DFT results

Compound; Symmetry; Case; Theory; Result
ZrTiO4; Pmmm; under uniaxial strain of -1.2% in the [010] direction; GGA-PBEsol; "directional harmonic mean hole mass ⟨1/m_h*⟩⁻¹ 2.128 m_e; strain energy 2.207 meV atom⁻¹; uniaxial stress (tension positive) -4.753 GPa"
PtTi; C2/m; -; HISS; DOS within ~0.4 eV of E_F 0.702 states/eV per atom
Ga5AlN2Sb4; P3m1; on the lattice of Ga5AlN2As4; r²SCAN; "average nearest-neighbour interatomic distance 2.218 Å; mean bond length between the Sb site and its 4 nearest neighbours 2.434 Å"
H6VO3F3; R3m; -; v2-sregTM; net spin moment 0.15 μB/atom